We ran r2SCAN on Ca3Sc2Si3O12 in Ia-3d and found that its ε_inf is 3.33, its lowest zone-center optical phonon frequency is 118 1/cm and its frequency of the highest optical mode at the Γ point (LO–TO splitting included) is 994 1/cm.
We ran r2SCAN+rVV10 on Sr2ZnAs2 in Pmmn and found that its lowest zone-center optical phonon frequency is 63 1/cm and its frequency of the highest optical mode at the Γ point (LO–TO splitting included) is 257 1/cm.